compound; symmetry; system; method; remark; result
Zn5S3Te2; C2; -; Stillinger-Weber (force field); -; "arithmetic mean of the Voigt and Reuss shear moduli 34.70 GPa; VRH Young's modulus 92.05 GPa"
intermetallic La3Sc(100) slab; #44; 5.4 Å thick; optB88-vdW; -; D(E) averaged from about 0.2 eV below to about 0.2 eV above E_F 1.750 states/eV per atom
α-LiNOSi; -; neutral N vacancy (VN), 32 atoms per supercell; PW91; -; "net spin magnetic moment per cell 0.999 μ_B; largest local spin magnetic moment μ_spin 0.158 μ_B"
GeMn2Si(100) slab; #4; 9.2 Å thick; DFT-r2SCAN; -; magnetic moment 1.24 μ_B/atom
titanium niobium vanadium silicide Ti2NbVSi8; #21; -; DFT (LDA); doubtful: it includes the strain energy of another functional's geometry; enthalpy of formation -0.61 eV per atom
chalcopyrite As2MgSi; #122; -; SevenNet-0 (machine-learned potential); -; "arithmetic mean of the Voigt and Reuss shear moduli 19.72 GPa; VRH Young's modulus 53.18 GPa; elastic constant C11 80.80 GPa; elastic constant C12 51.93 GPa; elastic constant C13 47.23 GPa; elastic constant C33 73.70 GPa"
Si6C5Ge; P1; Sb substituting for Ge, 1 in 4; DFT-PBEsol; -; D(E) averaged from about 0.4 eV below to about 0.4 eV above E_F 0.099 states/eV per atom
Ge6Pb2Si3Sn; #157; -; DFT-PBEsol; -; "elastic constant C44 27.85 GPa; isotropic Poisson ratio (VRH) 0.271; longitudinal acoustic velocity (polycrystalline average) 4.170 km/s; shear sound speed (polycrystalline) 2.337 km/s; θ_D^el 262.8 K"